Calculated properties

R-Nb2O5 in C2/m (+1.5% biaxial strain in the (100) plane) was studied in r2SCAN+rVV10, where its m_e* equals 0.75 m₀. Experimentally, Nb2O5 (α) has an electron mass of 4 m_e (oxygen-deficient, n-type, Seebeck effect). Within mBJ, K2HgSiTe4 in I-42m (+1.5% uniaxial strain along [001], other dimensions held) is found to have a m_e* of 0.43 m₀. orthorhombic Na2TlInI4 in Imma, no. 74 was studied in DFT-PBEsol, where its m_e* equals 0.42 m₀. K2NiF4-type Ca2SiO4 was studied in DFT-HSE06, where its m_e* equals 0.60 m₀. trigonal K2CaMnV2O8 in P-3m1, no. 164 was studied in N12, where its m_e* equals 2.01 m₀. rhombohedral ordered Sr0.5Ca0.5O in R-3m, no. 166 (+2% biaxial strain in the (0001) plane, other dimensions held) was studied in DFT-HSE06, where its m_e* equals 0.54 m₀. Within rSCAN, trigonal LaBiO3 in P-3m1, no. 164 (on the lattice of YBiO3) (remark: doubtful) is found to have a m_e* of 0.82 m₀. Within DFT-r2SCAN, rhombohedral LaAlP2O6 in R-3m, no. 166 (at 5 GPa) (remark: doubtful) is found to have a m_e* of 6.28 m₀. orthorhombic Ga2SeTe2 in Imm2, no. 44 (+0.75% uniaxial strain along [100]) was studied in DFT-r2SCAN (remark: doubtful), where its m_e* equals 0.16 m₀. monoclinic C4O6 in P21/c, no. 14 was studied in DFT-PBEsol, where its m_e* equals 0.79 m₀. tetragonal AlHf2NbO8 in I-4m2, no. 119 was studied in DFT (LDA), where its m_e* equals 1.12 m₀. Within DFT (LDA), rhombohedral C3H12InN in R3m, no. 160 is found to have a m_e* of 1.59 m₀. HfO2 in Pca21 was studied in TASK, where its m_e* equals 1.98 m₀. monoclinic RbAlP in C2/m, no. 12 (+1.6% uniaxial strain along [010]) was studied in DFT-PBEsol, where its m_e* equals 0.43 m₀. Within DFT (LDA), hexagonal N in P63/mmc, no. 194 (+2% biaxial strain in the (0001) plane) is found to have a m_e* of 1.56 m₀. Within r2SCAN+D4, orthorhombic SeO in Ama2, no. 40 is found to have a m_e* of 0.27 m₀. Within GAM, AgAuCdSiS4 in I-4 is found to have a m_e* of 0.19 m₀. triclinic SrCa3SiGe in P1, no. 1 was studied in DFT-PBEsol, where its m_e* equals 0.19 m₀. tetragonal CsNa2SbSe4 in I-42m, no. 121 (+0.8% uniaxial strain along [100]) was studied in DFT-HSE06, where its m_e* equals 0.79 m₀. Within DFT-r2SCAN, orthorhombic Nb2SbO7F in Cmmm, no. 65 (+3% biaxial strain in the (001) plane, other dimensions held) is found to have a m_e* of 0.30 m₀. Within DFT-HSE06, γ-WO3 is found to have a m_e* of 0.44 m₀. In the lab, WO3 (P21/c) shows an electron mass of 0.9 m_e (298 K, approximate value). Within r2SCAN+D3(BJ), monoclinic C9H3I2NO2S in C2/c, no. 15 (remark: doubtful) is found to have a m_e* of 5.12 m₀. Within rev-vdW-DF2, orthorhombic ordered Mo0.25W0.75S2 in Imm2, no. 44 (-1.5% uniaxial strain along [100], other dimensions held) (remark: doubtful) is found to have a m_e* of 0.53 m₀. rhombohedral GaScO3 in R3m, no. 160 was studied in DFT-PBEsol, where its m_e* equals 0.28 m₀.